[r2SCAN on r2SCAN+rVV10 geometries] bare monoclinic HfO2(001), intact adsorbed SiF4, coverage 0.95 per nm² (remark: the surface is metastable, as it has a lower form; at best metastable, as a reacted form is lower; a bond of the surface opens): shift of the vacuum level by the adsorbate (relative to the adsorbate-free surface) = 0.39 eV
[r2SCAN on r2SCAN+rVV10 geometries] bare a-Al₂O₃, reacted ZrCl4 (split into Cl3Zr (on Al and O) and Cl (on Al)), surface coverage 0.90 nm⁻² (remark: one small patch, and a learned potential made the glass; other products may be lower): shift of the vacuum level by the adsorbate (relative to the adsorbate-free surface) = -0.03 eV
[r2SCAN on r2SCAN+rVV10 geometries] Ge(100)-p(2×2) (clean, buckled dimers), reacted GaEt3 (split into C4H10Ga (on Ge) and C2H5 (on Ge)), surface coverage 0.78 nm⁻² (remark: other products may be lower): shift of the vacuum level by the adsorbate (relative to the adsorbate-free surface) = -0.40 eV
[r2SCAN on r2SCAN+rVV10 geometries] α-cristobalite SiO2(101) with 4.9 OCH3 per nm², reacted CO (turned into C2H3O (with CH3 from the slab, on O)), coverage 0.61 per nm² (remark: other products may be lower): shift of the vacuum level by the adsorbate (relative to the adsorbate-free surface) = 0.39 eV
[r2SCAN on r2SCAN+rVV10 geometries] hydroxylated hexagonal La2O3(0001), with 10.0 OH per nm², reacted HBr (split into Br (on La) and H (on O)), coverage 0.83 per nm² (remark: one of several forms of this termination; the surface is metastable, as it has a lower form; other products may be lower): shift of the vacuum level by the adsorbate (relative to the adsorbate-free surface) = 0.89 eV
[r2SCAN on r2SCAN+rVV10 geometries] amorphous InGaZnO₄ surface at a coverage of 6.9 OH per nm², intact adsorbed XeF2, surface coverage 0.86 nm⁻² (remark: one small patch, and a learned potential made the glass; the surface is metastable, as it has a lower form; at best metastable, as a reacted form is lower): shift of the vacuum level by the adsorbate (relative to the adsorbate-free surface) = 0.00 eV
[r2SCAN on r2SCAN+rVV10 geometries] bare β-Si3N4(10-10), reacted Hf(NMe2)4 (split into C6H17HfN3 (on N and Si), H (on N) and C2H6N (on Si)), coverage 0.76 per nm² (remark: other products may be lower): shift of the vacuum level by the adsorbate (relative to the adsorbate-free surface) = -1.89 eV
[r2SCAN on r2SCAN+rVV10 geometries] AlN(10-10), with one OH on each top Al and one H on each top N, intact adsorbed ZrCl4, coverage 1.08 per nm² (remark: the surface is metastable, as it has a lower form): shift of the vacuum level by the adsorbate (relative to the adsorbate-free surface) = 1.50 eV
[r2SCAN on r2SCAN+rVV10 geometries] hydrogen-free diamond(100) (2×1) symmetric-dimer surface, reacted H2O (split into OH (on C) and H (on C)), surface coverage 0.99 nm⁻² (remark: other products may be lower): shift of the vacuum level by the adsorbate (relative to the adsorbate-free surface) = -0.10 eV
[r2SCAN on r2SCAN+rVV10 geometries] bare anatase-phase TiO₂ (101) substrate, adsorbed product of the step AlMe2* → AlMe* + Me* (earlier: AlMe3 monomer dissociates at its bond to Me), surface coverage 0.86 nm⁻² (remark: the product may have lower forms): shift of the vacuum level by the adsorbate (relative to the adsorbate-free surface) = -0.10 eV
[r2SCAN on r2SCAN+rVV10 geometries] hydroxylated (0001) surface of wurtzite ZnO with 5.6 bridging OH groups per nm², intact adsorbed SiMe3(NMe2), surface coverage 0.92 nm⁻² (remark: the slab has an unscreened polarization field; a bond of the surface opens): shift of the vacuum level by the adsorbate (relative to the adsorbate-free surface) = 0.23 eV